| Formula | Symmetry | Case | Functional | Remark | E_surf [J m-2] |
|---|---|---|---|---|---|
| MgAu2ZnAl | P3m1 | (11-20) surface, 6.7 Å film | r2SCAN | - | 0.97 |
| V4AlC2P | P-6m2 | (11-20) surface, 7.4 Å film | SevenNet-l3i5 (machine-learned potential) | - | 2.54 |
| ThNa2K2O4(0 0 1) | C2/m | thickness t = 7.1 Å | HSE06 | - | 0.30 |
| Tl2SeCl2Br4(1 0 1) | I4/m | thickness t = 17.4 Å | r2SCAN | doubtful: it includes the strain energy of another functional's geometry | 0.06 |
| RhLa2As2(11-20) | P63/mmc | thickness t = 6.4 Å | HSE06 | doubtful: it includes the strain energy of another functional's geometry | 1.22 |
| ZnNi2Mn(1 0 0) | I4/mmm | thickness t = 7.5 Å | r2SCAN | doubtful: it includes the strain energy of another functional's geometry | 1.99 |
| Al2FeLiO6(0 1 0) | C2/m | thickness t = 8.4 Å | PET-OMat-S+D3(BJ) (machine-learned potential) | not the ground state | 1.64 |
| PtSnO4(1 1 0) | I41md | thickness t = 11.6 Å | PBEsol | - | 1.59 |
| K2VCl3F | Immm | (010) surface, 9.8 Å film | r²SCAN+rVV10 | not the ground state; doubtful: it includes the strain energy of another functional's geometry | 0.39 |
| Au2Ho(0 0 1) | I4/mmm | thickness t = 9.0 Å | MACE-MPA-0 (machine-learned potential) | - | 0.92 |
| WTa11(0 1 0) | Cmmm | thickness t = 20.8 Å | HSE06 | doubtful: it includes the strain energy of another functional's geometry | 2.63 |
| Ta3WMo2 | Cmmm | (100) surface, 4.6 Å film | r2SCAN | - | 2.84 |
| ZnCdMgTe3(1 0 0) | Imm2 | thickness t = 8.9 Å | PBEsol | - | 0.31 |
| In5PAs4(1 1 0) | I4/mmm | thickness t = 11.2 Å | HSE06 | doubtful: it includes the strain energy of another functional's geometry | 0.31 |
| CuRu4Nb3(1 0 0) | I4/mmm | thickness t = 6.6 Å | HISS | doubtful: it includes the strain energy of another functional's geometry | 3.03 |
| Ba5Mg | P4/mmm | (110) surface, 6.1 Å film | PBEsol | - | 0.36 |